Computed values

[MGGAC] Pd4 W1, (001) slab, thickness: approx. 8 Å: density of states within about 0.2 eV of the Fermi energy = 0.792 states/eV per atom
[LDA] Nb8Au (I4/mmm), (110) surface, 6.8 Å film: density of states within about 0.2 eV of the Fermi energy = 1.325 states/eV per atom
[PBEsol+SOC] HoRu2Si2 (I4/mmm), (100) surface, 4.1 Å film: density of states within about 0.2 eV of the Fermi energy = 1.514 states/eV per atom, largest local spin magnetic moment μ_spin = 3.398 Bohr magnetons, maximum magnitude of the site-projected orbital moment = 3.717 Bohr magnetons
[PBEsol] O1 Sc2 Zr1 (P63/mmc): density of states within about 0.2 eV of the Fermi energy = 0.770 states/eV per atom
[HSE06] Ag1 Cu1 In1 Pd2(11-20) surface (R3m), 7.2 Å thick film (remark: doubtful): density of states within about 0.2 eV of the Fermi energy = 0.337 states/eV per atom
[PBEsol] PdPtGe (I-4m2), (100) surface, 4.0 Å film (remark: doubtful): density of states within about 0.2 eV of the Fermi energy = 0.478 states/eV per atom
[r²SCAN+SOC] Ca3 In3 Pt2(10-10) surface (P-62m), 6.4 Å thick film (remark: doubtful): density of states within about 0.2 eV of the Fermi energy = 0.722 states/eV per atom
[vdW-DF-cx] Al2 Ga2 Mn3, (100) slab, approximately 8 Å thick, indexed in the ordered unit cell, with Tl on the outermost Al sites: density of states within about 0.2 eV of the Fermi energy = 0.695 states/eV per atom, near-E_F spin polarization = -22.37 %, largest local spin magnetic moment μ_spin = 3.151 Bohr magnetons